Simulation summary

Pb$_{5}$SnSe$_{6}$ (P4/mmm, No. 123) by LDA -> theoretical band gap 0.00 eV
FeNiZn$_{4}$Ag$_{2}$ (P4/mmm, No. 123) by LDA -> theoretical band gap 0.00 eV
Nb$_{3}$Zn (Pm$\bar{3}$n, No. 223) by HSE06 -> theoretical band gap 0.00 eV
Ti$_{6}$GeSb (Amm2, No. 38), 1/1 SL by AM05 -> theoretical band gap 0.00 eV
Au2InSn (P-3m1), 2 + 2 superlattice by HSE06 -> theoretical band gap 0.00 eV
Rb2Al2BiAsH2 (Pm), 1 + 1 superlattice by r²SCAN+D4 -> theoretical band gap 1.26 eV
orthorhombic ordered In0.25Ga0.25Al0.5Sb (P222, No. 16) by HSE06 -> theoretical band gap 0.00 eV
YNi$_{2}$In (Pmma, No. 51) by HISS -> theoretical band gap 0.00 eV
In2As2TeSSe4 (P3m1), 2 + 2 superlattice by LDA (remark: doubtful: the gap is so narrow that the bands may be crossed or inverted) -> theoretical band gap 0.07 eV
FeNiAu$_{2}$ (P4mm, No. 99) by r2SCAN (remark: doubtful: it relaxed to a cell whose proportions differ from the given one's by over 8%) -> theoretical band gap 0.00 eV
Nb$_{6}$AlSb (F4$_{1}$32, No. 210), 2/2 SL by HSE06 -> theoretical band gap 0.00 eV
CdZn$_{5}$S$_{6}$ (R3, No. 146) by HSE06 -> theoretical band gap 3.14 eV